Formula	Case	Theory	Remark	Energy of the saddle point relative to the starting site (without zero-point energy) [eV]
inward diffusion of F at the N-terminated ε-TaN(10-11) surface	1.2 F atoms/nm², from its most stable site up to 2.15 Å deep to that 2.15 to 4.3 Å deep	BEEF-vdW on rescaled rev-vdW-DF2 geometries	not checked against measurements; metastable, as a structure with a displaced host atom lies lower; the saddle leads to a state with a displaced host atom; not the effective barrier, as the route passes a lower minimum that would trap the atom	2.08